{"formula": "K2PbSn2Se4", "sg": "C2/m", "xc": "MACE-MPA-0+D3(BJ) (machine-learned potential)", "volume [Å³ per atom]": 30}
{"formula": "SrCaAu2Sn2", "sg": "P-3m1, no. 164", "xc": "PET-OMat-S (machine-learned potential)", "volume [Å³ per atom]": 26}
{"formula": "TaTi3Mo2", "sg": "P4/mmm, no. 123", "xc": "MACE-MPA-0 (machine-learned potential)", "volume [Å³ per atom]": 17}
{"formula": "AgSnGeSe4", "sg": "C2, no. 5", "xc": "HSE06", "volume [Å³ per atom]": 30}
{"formula": "NiAg7", "sg": "Fmmm, no. 69", "xc": "EAM (force field)", "volume [Å³ per atom]": 16}
{"formula": "CdHg4Se2Te3", "sg": "I-4m2, no. 119", "xc": "MACE-MPA-0 (machine-learned potential)", "volume [Å³ per atom]": 35}
{"formula": "Ba2Sr3Ca", "sg": "Amm2, no. 38", "xc": "PET-OMAD-S (machine-learned potential)", "volume [Å³ per atom]": 52}
{"formula": "ScCrO3", "sg": "Pnma", "xc": "PET-OMat-S+D3(BJ) (machine-learned potential)", "remark": "not the ground state", "volume [Å³ per atom]": 10}
{"formula": "Y3Sn7", "sg": "Cmmm", "xc": "PET-OMAD-S (machine-learned potential)", "volume [Å³ per atom]": 25}
{"formula": "Sc3FeGa3Sn2", "sg": "P-62m, no. 189", "xc": "PET-OMat-S (machine-learned potential)", "volume [Å³ per atom]": 20}
{"formula": "IrAlO4", "sg": "Cmmm, no. 65", "xc": "PBEsol", "volume [Å³ per atom]": 10}
{"formula": "HgTl2PbBr4", "sg": "C2/m, no. 12", "xc": "PBEsol", "volume [Å³ per atom]": 32}